Task: estimate the r2SCAN result for B20 rhodium monosilicide.
Answer: depth of absorption at 30.4 nm by TDDFT 16.5 nm, depth of absorption at 58.4 nm by TDDFT 8.0 nm, reflectance at 30.4 nm by TDDFT 1.2 % and reflectance at 58.4 nm by TDDFT 26.1 %

Q: What does r2SCAN give for MgSiO3 [R3c]?
A: The depth of absorption at 30.4 nm by TDDFT is 21.6 nm, the depth of absorption at 58.4 nm by TDDFT is 5.1 nm, the reflectance at 30.4 nm by TDDFT is 1.3 % and the reflectance at 58.4 nm by TDDFT is 25.3 %.

Task: estimate the LDA result for MnIr4 [I4/m].
Answer: depth of absorption at 30.4 nm by TDDFT 14.8 nm, depth of absorption at 58.4 nm by TDDFT 3.9 nm, reflectance at 30.4 nm by TDDFT 2.1 % and reflectance at 58.4 nm by TDDFT 29.4 %

Q: What does LDA give for Li2ThCl6 [P312]?
A: The depth of absorption at 30.4 nm by TDDFT is 103.8 nm, the depth of absorption at 58.4 nm by TDDFT is 11.1 nm, the reflectance at 30.4 nm by TDDFT is 0.42 %, the reflectance at 58.4 nm by TDDFT is 6.5 % and the depth of absorption at 30.4 nm over that at 58.4 nm is 9.4.

Q: What does LDA give for MoBe4C3 [P63/mmc]?
A: The depth of absorption at 30.4 nm by TDDFT is 14.6 nm, the depth of absorption at 58.4 nm by TDDFT is 7.7 nm, the reflectance at 30.4 nm by TDDFT is 1.24 % and the reflectance at 58.4 nm by TDDFT is 31.1 %.

Task: estimate the LDA result for rock-salt EuS [Fm-3m].
Answer: depth of absorption at 30.4 nm by TDDFT 24.4 nm, depth of absorption at 58.4 nm by TDDFT 16.8 nm, reflectance at 30.4 nm by TDDFT 0.98 %, reflectance at 58.4 nm by TDDFT 2.1 % and depth of absorption at 30.4 nm over that at 58.4 nm 1.5

Task: estimate the r2SCAN result for RhIr6Pt [Fm-3m].
Answer: depth of absorption at 30.4 nm by TDDFT 14.2 nm, depth of absorption at 58.4 nm by TDDFT 3.7 nm, reflectance at 30.4 nm by TDDFT 2.67 % and reflectance at 58.4 nm by TDDFT 26.9 %

Q: What does LDA give for Zr2Os5IrB [I4mm]?
A: The depth of absorption at 30.4 nm by TDDFT is 12.6 nm, the depth of absorption at 58.4 nm by TDDFT is 5.4 nm, the reflectance at 30.4 nm by TDDFT is 2.03 % and the reflectance at 58.4 nm by TDDFT is 30.6 %.

Task: estimate the LDA result for Li3AlCl6 [R3].
Answer: depth of absorption at 30.4 nm by TDDFT 328.0 nm, depth of absorption at 58.4 nm by TDDFT 11.8 nm, reflectance at 30.4 nm by TDDFT 0.32 %, reflectance at 58.4 nm by TDDFT 9.5 % and depth of absorption at 30.4 nm over that at 58.4 nm 27.8

Q: What does LDA give for hexagonal tantalum heminitride [P-31m]?
A: The depth of absorption at 30.4 nm by TDDFT is 7.7 nm, the depth of absorption at 58.4 nm by TDDFT is 7.6 nm, the reflectance at 30.4 nm by TDDFT is 2.61 % and the reflectance at 58.4 nm by TDDFT is 24.3 %.

Q: What does LDA give for ZrOs2 [Fd-3m]?
A: The depth of absorption at 30.4 nm by TDDFT is 11.4 nm, the depth of absorption at 58.4 nm by TDDFT is 6.5 nm, the reflectance at 30.4 nm by TDDFT is 2.32 % and the reflectance at 58.4 nm by TDDFT is 27.3 %.

Task: estimate the LDA result for GaAlCl4 (gallium(I) tetrachloroaluminate) [I41/a].
Answer: depth of absorption at 30.4 nm by TDDFT 161.9 nm, depth of absorption at 58.4 nm by TDDFT 13.7 nm, reflectance at 30.4 nm by TDDFT 0.23 %, reflectance at 58.4 nm by TDDFT 7.0 % and depth of absorption at 30.4 nm over that at 58.4 nm 11.8

Task: estimate the LDA result for Ru3Rh4P4 [P-6m2].
Answer: depth of absorption at 30.4 nm by TDDFT 17.5 nm, depth of absorption at 58.4 nm by TDDFT 6.2 nm, reflectance at 30.4 nm by TDDFT 1.21 % and reflectance at 58.4 nm by TDDFT 25.0 %

Q: What does LDA give for PtB (platinum monoboride) [P4/nmm]?
A: The depth of absorption at 30.4 nm by TDDFT is 12.1 nm, the depth of absorption at 58.4 nm by TDDFT is 6.1 nm, the reflectance at 30.4 nm by TDDFT is 2.06 % and the reflectance at 58.4 nm by TDDFT is 19.6 %.

Task: estimate the LDA result for CoBe [Pm-3m].
Answer: depth of absorption at 30.4 nm by TDDFT 21.6 nm, depth of absorption at 58.4 nm by TDDFT 6.7 nm, reflectance at 30.4 nm by TDDFT 0.78 % and reflectance at 58.4 nm by TDDFT 19.0 %

Q: What does LDA give for VRu3B8 [Pmm2]?
A: The depth of absorption at 30.4 nm by TDDFT is 25.0 nm, the depth of absorption at 58.4 nm by TDDFT is 6.1 nm, the reflectance at 30.4 nm by TDDFT is 1.03 % and the reflectance at 58.4 nm by TDDFT is 33.0 %.